DFT results

amorphous-phase GeSe, reaction Ge-Ge + CH3OH → Ge-OCH3 + H-Ge of one molecule with one Ge-Ge bond, at one 2.72 Å bond picked as typical, with the attacked Ge bonded to 2 Se and 1 Ge, and the leaving Ge to 2 Se and 2 Ge at angles of 114°, 115° and 127° to the bond, with the molecule beside it, before it reacts by r²SCAN+rVV10 (remark: a learned potential made the glass) => distance of the leaving Ge from the Ge under attack 2.63 angstrom, d(Ge–O) between the attacked atom and the O from the molecule 2.10 angstrom, internuclear distance r from the transferred H to the O of the attacking molecule 1.00 angstrom, interatomic distance between the departing Ge and the migrating H 4.35 angstrom